Computed values

When La2NpN4 (Pbam) is calculated with r2SCAN, the m_h* along a is 8.9 mₑ and the hole mass along the b-axis is 12 mₑ.
We ran r2SCAN+U on RaSr3Co4O12 (P1) and found that its hole mass 16° off the (010) normal is 3.8 mₑ, its m_h* along a is 5.4 mₑ and its m_h* (16° from c*) is 10 mₑ.
We ran r2SCAN on Na2ThGeS4 (P2/m) and found that its m_h* (5° from a) is 0.29 mₑ, its hole mass along the b-axis is 1.9 mₑ and its m_h* (5° from c*) is 2.1 mₑ.
We ran r2SCAN+rVV10 on C4H10CuIN2 (C2/m) and found that its hole mass along the b-axis is 1.7 mₑ and its m_h* (17° from c*) is 2.6 mₑ.